First-principles data

Compound & Theory & Remark & Thermodynamic threshold energy at 0 K [eV] \\
\hline
reaction WCl$_5$(NH$_2$)(g) + e⁻ → WCl$_5$⁺(g) + NH$_2$(g) + 2e⁻ & r2SCAN-D4//ωB97X-D3(BJ) & not checked against measurements & 10.72 \\